First-principles data

When a Ta atom (in C6H18N3Ta; bonded to 3 N, and to 2 O of the surface) of the adsorbed product of the step O-H* + O-Ta(NMe2)4* → (O)2Ta(NMe2)3* + HNMe2 (earlier: Ta(NMe2)5 binds at O-H and loses NMe2 as HNMe2) on amorphous Ta₂O₅ surface with OH at an areal density of 4.7 nm⁻² (coverage 0.79 per nm²) is calculated with r2SCAN+rVV10 (remark: one small patch, and a learned potential made the glass; the surface is metastable, as it has a lower form; the product may have lower forms), the shortest bond length Ta-N is 1.94 Å, the longest bond length Ta-N is 1.97 Å, the shortest bond length Ta-O (to the surface) is 1.94 Å, the longest bond length Ta-O (to the surface) is 2.25 Å and the height above the adsorbate-free surface's top heavy atom is 0.0 Å.
We ran RPBE//rev-vdW-DF2 on the RuF* → Ru* + F* step on the mixed Al–Ru-terminated RuAl(110) slab (remark: this method puts whole depositions too far uphill) and found that its reaction energy (each species adsorbed separately) is 0.47 eV.
When a Co dopant on a Ti site in anatase titanium(IV) oxide (I4₁/amd, #141) (charge -1, spin 2, about Cs symmetry, nucleus: Ti with 6 O at 1.87 to 2.00 Å, 3.78 Å from the atom with the most spin) is calculated with DD-PBE0 on HSE06 geometries, the net spin on the atom (in its Voronoi cell) is 0.019 electrons.
When a Cl atom (bonded to 2 Ir of the surface) of the adsorbed product of the step MoCl4* → MoCl3* + Cl* (earlier: MoCl5 dissociates at its bond to Cl) on adsorbate-free Ir (111) facet (coverage 0.98 per nm²) is calculated with r2SCAN+rVV10 (remark: the product may have lower forms), the shortest bond length Cl-Ir (to the surface) is 2.44 Å, the longest bond length Cl-Ir (to the surface) is 2.45 Å and the height above the adsorbate-free surface's top heavy atom is 2.1 Å.
We ran r2SCAN molecular dynamics on one impact of a neutral 25 eV Ne atom on F-terminated Si(100)-(2×1) (one F per dimer atom) (incident along the normal, aimed at a point 0.1 Å from the highest Si atom, on a line that passes 0.59 Å from F 1.5 Å above the top and 0.10 Å from Si at the top, slab at 0 K, depths below the host's highest atom, negative above it) (remark: one trajectory, not a mean) and found that its gain in potential energy (at 200.4 fs) is 13.25 eV and its gain in potential energy (at 407.8 fs) is 8.82 eV.
When C on O's site next to Si on Al's site in alpha-Al2O3 (R-3c) (charge +2, spin 1/2, about C1 symmetry, nucleus: C with 1 O at 1.53 Å, 1 Si at 1.87 Å and 2 Al at 2.07 to 2.09 Å, part of the defect and with the most spin) is calculated with DFT-HSE06, the principal ¹³C hyperfine value (smallest in size) is -0.34 MHz, the principal ¹³C hyperfine value (middle in size) is 2.41 MHz, the principal ¹³C hyperfine value (largest in size) is 215 MHz and the core-polarization part of the isotropic ¹³C hyperfine coupling is -80.8 MHz.
When a Zn atom (bonded to 4 O; 3.90 Å from the defect) at interstitial H (charge -1; as a hydroxyl; nearest metals Zn at 2.3 Å, Zn at 2.3 Å, Zn at 2.5 Å, Zn at 2.6 Å and Zn at 2.8 Å) in amorphous In-Ga-Zn oxide (In:Ga:Zn = 2:1:3) is calculated with LAK on r2SCAN geometries (remark: such values missed their lab check; a learned potential made the glass; metals trap two of the electrons, and in HSE06 such forms are almost never as stable as charge +1; includes a lasting rearrangement of the glass), the quadrupole coupling C_Q of ⁶⁷Zn is 20.9 MHz.
We ran PBE0-D4//rev-vdW-DF2 on solid Bi(C10H21O)3 (C10H21O has SMILES CC(C)C([O-])(C(C)C)C(C)C) (molecular crystal, space group P21/c, 4 formula units per primitive cell) (remark: the same calculation in rev-vdW-DF2 missed its lab check on differences between like compounds) and found that its static sublimation energy (no vibrations) is 136.5 kJ/mol, its sublimation enthalpy at 298 K (estimated as the static energy minus 2RT) is 131.6 kJ/mol and its D4 dispersion part of the static sublimation energy is 163.6 kJ/mol.
We ran r2SCAN-D4//ωB97X-D3(BJ) on the gas-phase dissociative electron attachment e⁻ + Mo(CO)5(NMe3) → Mo(CO)5⁻ + NMe3 (remark: not checked against measurements) and found that its thermochemical threshold energy at 0 K is -0.82 eV.
We ran r2SCAN molecular dynamics on one impact of a neutral 15 eV Ar atom on a-SiO₂ with surface Si–CH₃ groups (4.1 nm⁻²) (incident along the normal, aimed at a point 0.1 Å from the middle of the widest gap between the top atoms, on a line that passes 1.83 Å from O 1.7 Å below the top and 1.53 Å from O 2.5 Å below the top, slab at 0 K, depths below the host's highest atom, negative above it) (remark: the total energy wasn't well conserved; one trajectory, not a mean; a learned potential made the glass) and found that its kinetic energy of the slab (at 1.3 fs) is 0.00 eV, its kinetic energy of the slab (at 8.8 fs) is 0.00 eV, its kinetic energy of the slab (at 16.3 fs) is 0.01 eV, its kinetic energy of the slab (at 23.8 fs) is 0.05 eV, its kinetic energy of the slab (at 32.8 fs) is 0.31 eV and its kinetic energy of the slab (at 41.8 fs) is 1.19 eV.
When vacancy-mediated migration of Co in ZrSi₂ (zirconium disilicide) (Cmcm, #63) (on Si's site, paired with a vacancy of Si, axes c < a < b) is calculated with optB86b-vdW on r2SCAN geometries (remark: not checked against measurements; activation energies built on it missed their lab check), the migration barrier (along [001]) is 2.00 eV, the upper bound on the migration barrier (within the (010) plane) is 2.16 eV, the upper bound on the migration barrier (in all three dimensions) is 2.39 eV and the top of the highest hop in which the guest moves (above the lowest guest-vacancy pair) is 2.00 eV.
When a Si vacancy near the interface of HfO2 on Si(001) (1.7 Å into the Si from interface 1, the upper (001) face of Si against HfO2, at a site bonded to 4 Si) is calculated with DFT-HSE06 (remark: one site in one model; one charge is only metastable; the defect moves or rebonds away from this site; includes a wider rearrangement of the stack; not converged with the cell's size; this method missed its lab check), the transition level above valence band of Si (0/-1) is 1.63 eV, the transition level below conduction band of Si (0/-1) is -0.50 eV, the transition level above valence band of amorphous HfO2 (0/-1) is 3.82 eV and the transition level below conduction band of amorphous HfO2 (0/-1) is 1.74 eV.
When the reaction Cu(P(CH3)3)Cp(g) + 1/2 N2H4(g) → Cu(s) + CpH(g) + P(CH3)3(g) + 1/2 NHNH(g) is calculated with CCSD(T) with measured sublimation enthalpies, the reaction enthalpy at 298 K is 0.79 eV.
We ran RPBE on r2SCAN geometries on Ir migration by the vacancy mechanism in HfC (Fm-3m) (on C's site, paired with a vacancy of C) (remark: the same calculation in r2SCAN missed its lab check) and found that its activation energy of diffusion at a fixed vacancy concentration is 2.73 eV.
We ran HSE06 on r2SCAN+rVV10 geometries on 2H-WSe₂ (space group P63/mmc) with O replacing 2.08% of the Se atoms (6.7×10²⁰ cm⁻³) (bulk layered crystal, periodic array of neutral dopants, at the undoped r2SCAN+rVV10 lattice, no spin-orbit coupling) (remark: not checked against measurements) and found that its shift of the valence band edge on doping (aligned at the host's cores) is 0.039 eV, its spectral weight kept by the valence band edge is 97 %, its share of the valence band edge on O is 1.2 %, its shift of the conduction band edge on doping (aligned at the host's cores) is 0.044 eV, its spectral weight kept by the conduction band edge is 96 % and its share of the conduction band edge on O is 0.2 %.
We ran DFT-r2SCAN on an O atom (bonded to 1 Ga and 2 Zn; 1.60 Å from the defect) at interstitial H (charge -1; as a hydroxyl; nearest metals Zn at 2.4 Å, Zn at 2.4 Å, Zn at 2.5 Å, Zn at 2.6 Å and Ga at 2.7 Å) in amorphous Ga-Zn oxide (Ga:Zn = 1:1) (remark: such values missed their lab check; a learned potential made the glass; metals trap two of the electrons; includes a lasting rearrangement of the glass) and found that its quadrupole coupling C_Q of ¹⁷O is 2.80 MHz and its field-gradient asymmetry η is 0.83.
We ran DD-r2SCAN on the F-H pair (F_O–Hᵢ) in ordered Hf₀.₅Zr₀.₅O₂ (Pc, #7) (on the O site with 1 Hf + 2 Zr neighbours at a mean 2.11 Å, net spin 1 μB at charge +1 and 0 μB at charge 0, in a metastable form at charge +1) (remark: one charge is never the lowest (negative U); such barriers missed their lab check, and real ones can be far lower) and found that its classical capture barrier from the configuration-coordinate curves (electron capture at charge +1) is 0.79 eV and its Marcus capture barrier (electron capture at charge +1) is 0.64 eV.
When the reaction La-O + H2 → La-H + H-O of one molecule with one La-O bond in a-La₂Si₂O₇ (at one 2.43 Å bond picked as typical, with the attacked La bonded to 8 O, and the leaving O to 1 Si and 2 La at angles of 108° and 157° to the bond) is calculated with PBE0-D3(BJ) on r2SCAN+rVV10 geometries (remark: the same calculation in r2SCAN+rVV10 missed its lab check on reaction energies; a learned potential made the glass; other bonds change too; the search is unsure in glasses with a metal; the attacked bond doesn't fully break), the reaction energy (from the free gas and the empty glass, negative if favourable) is 1.48 eV.
When an O atom (bonded to 4 In; 3.27 Å from the defect) at an O vacancy holding one H (charge -1; as H on metal; the missing O was bonded to 4 In; nearest metals In at 1.5 Å, In at 2.1 Å, In at 2.2 Å, In at 2.5 Å and Zn at 3.7 Å) in a-In–Ga–Zn–O with cation ratio In:Ga:Zn = 5:1:6 is calculated with LAK on r2SCAN geometries (remark: such values missed their lab check; a learned potential made the glass; it may ionize in a larger cell; metals trap two of the electrons, and in HSE06 such forms are almost never as stable as charge +1), the quadrupole coupling C_Q of ¹⁷O is 2.06 MHz.
When the aqueous-phase conversion of [Ce(H₂O)₈]³⁺ to [Ce(C₂H₆O₂)(H₂O)₆]³⁺ by uptake of neutral C₂H₆O₂ and loss of 2 H₂O (ligand, in any protonation state: ethylene glycol) is calculated with ωB97M-V/SMD//B3LYP-D4 with 12 explicit outer waters (remark: this method missed its lab check; the method's mean absolute error on like measurements is 2.5 log units), the log10 of the binding constant at 25 °C is 2.8 and the standard Gibbs energy of reaction at 25 °C is -15.9 kJ/mol.
We ran BEEF-vdW on rev-vdW-DF2 geometries on an ordered monolayer of the carboxylic acid C9H18O2 (R-COOH → RCOO* + H*, R = octyl, H* on a surface anion) on pristine (010) surface of β-Ga₂O₃ (remark: not checked against measurements; the uncoated surface has a lower, rebuilt form; a small difference, which magnifies errors) and found that its reaction energy per added molecule (on going from 1.46 to 2.91 per nm², negative if favourable) is -2.0 eV and its reaction energy per added molecule (on going from 2.91 to 4.37 per nm², negative if favourable) is -2.2 eV.
When the splitting of surface-bound Ta(CH₃)₃Cl₂ into adsorbed Ta(CH₃)₃Cl and one chlorine adatom on the aluminum-terminated (110) face of Al₃Ta precovered with 17.9 tantalum atoms per square nanometer (1.4 nm² cell) is calculated with RPBE//rev-vdW-DF2, the energy of the transition state relative to the gas-phase reactant is -3.37 eV.
We ran DFT-PBEsol on the band of the Al-O stretch of OH bonded to Al (2 modes per cell) at the reacting site after the step O-H* + MoO2Cl2 → O-MoO2Cl* + HCl on AlN(10-10), with one OH on each top Al and one H on each top N (0.9 nm² cell) (remark: not checked against measurements; the product may have lower forms; rough, from few k-points) and found that its infrared intensity (per cell, summed over both in-plane directions) is 160 km/mol.
When Ru substituting for Sc at the Σ3 (112)[1-10] symmetric tilt grain boundary in L12 Al3Sc (1.22 solute atoms per nm²) is calculated with LAK + Landauer transport (remark: the same calculation in r2SCAN missed its lab check on pure metals' clean boundaries; may not be converged), the specific resistance added to the clean boundary's is 0.23 fΩ m², the specific resistance is 2.00 fΩ m², the mean electron reflection probability is 52.9 % and the Landauer conductance per area is 0.2643 ×10¹⁵ S/m².